r2SCAN meta-GGA gives Rh3Sn [#139] a volume of 15.1 Å^3/atom.
r2SCAN+rVV10 predicts that Na3LaSb2 [I-42d] has a volume of 34.1 Å^3/atom.
r2SCAN meta-GGA predicts that BaAlBO4 [#14] has a volume of 12.6 Å^3/atom.
r2SCAN meta-GGA gives LuScCm2O6 [#12] a volume of 13.1 Å^3/atom.
r2SCAN+U predicts that Rb4Co3FeO8 [P4mm] has a volume of 15.6 Å^3/atom.
r2SCAN meta-GGA gives Li2Ga3 [#141] a volume of 16.5 Å^3/atom.
r2SCAN meta-GGA gives FeBe3 [#139] a volume of 8.5 Å^3/atom.
r2SCAN+D4 predicts that NbI3Br2 [#12] has a volume of 37.0 Å^3/atom.